First-principles data

platinum in Fm-3m, isolated [111] wire in vacuum, 1.25 nm in diameter,, 55 atoms per repeat
functional: PBEsol
remark: not checked against measurements
energy per atom relative to the bulk crystal at 0 K: 0.694 eV/atom
excess energy per unit nominal surface area at 0 K: 2.31 J/m2

gas-phase reaction ZrCl3(O2CH) → ZrHCl3 + CO2
functional: CCSD(T)//PBE0-D3(BJ)
remark: not checked against measurements
enthalpy of reaction at 298 K: 179.5 kJ/mol